[transition-state theory on HSE06-D3(BJ)//r2SCAN+rVV10] amorphous TiO2 film surface with an areal OH density of 4.1/nm², reaction O-[C6H11]* + Hf(NMe2)4 → O-Hf(NMe2)3* + [C6H11]NMe2 (Hf(NMe2)4 = tetrakis(dimethylamido)hafnium) at a full inhibitor layer of 3-hexyne (bound by hexyne + H* → C6H11*; 2.7 per nm²), surface cell area 1.46 nm², p = 10 Pa (remark: not checked against measurements; one patch of a glass that a learned potential made; with estimated vibrations): log10(k/s⁻¹) from the adsorbed state at 250 °C = -0.9